Simulation summary

When Ba₂Sn₃PbO₆ [P1, No. 1] is calculated with LAK (remark: doubtful: it includes the strain energy of another functional's geometry), the ΔEf is -2.03 eV per atom.
When Mg₂SnO₄ [Pbam, No. 55] is calculated with DFT-r2SCAN, the lowest zone-center optical phonon frequency (negative if imaginary) is 111.8 cm^-1, the average κL at room temperature is 10.50 W m⁻¹ K⁻¹ and the isotropic average of the lattice thermal conductivity tensor at room temperature in the absence of isotopic disorder is 10.71 W m⁻¹ K⁻¹.
We ran EDIP (force field) on open-framework Si (Si24) (under biaxial strain of -0.5% in the (010) plane) and found that its lowest zone-center optical phonon frequency (negative if imaginary) is 14.99 cm^-1.
We ran DFT-r2SCAN on Al2AsSb [Pmm2] and found that its effective mass of electrons is 0.27 mₑ.
When BaBO3 [P1] is calculated with DFT-PBEsol, the lowest zone-center optical phonon frequency (negative if imaginary) is 52.50 cm^-1, the ⟨ε∞⟩ is 2.987 and the directionally averaged long-wavelength refractive index is 1.728.
When HfZrMn₄ [F-43m, No. 216] (+0.5% strain applied along the [110] axis) is calculated with DFT-PBEsol, the V/N is 13.7 Å³ per atom.
We ran DFT-PBEsol on RbAgHfF₆ [P312, No. 149] and found that its lowest zone-center optical phonon frequency (negative if imaginary) is 26.59 cm^-1, its ⟨ε∞⟩ is 2.109, its directionally averaged long-wavelength refractive index is 1.452 and its optical birefringence (extraordinary minus ordinary) is -0.074.
When HgZn3S2Se2 [Cmm2] is calculated with DFT-PBEsol, the effective mass of electrons is 0.09 mₑ.
When FeCoB₂ [Imm2, No. 44] is calculated with RPA@r2SCAN (remark: doubtful: it includes the strain energy of another functional's geometry), the ΔEf is -0.05 eV per atom.
We ran MS1 on Zn₃S₂Te [Imm2, No. 44] and found that its calculated Eg is 1.56 eV.
When SrHg₂Ga₂ [I4/mmm, No. 139] is calculated with DFT-HSE06, the calculated Eg is 0.00 eV.
When BaAg2Br8 [I422] (+2% uniaxial strain along [110]) is calculated with SOGGA, the lowest zone-center optical phonon frequency (negative if imaginary) is 34.54 cm^-1.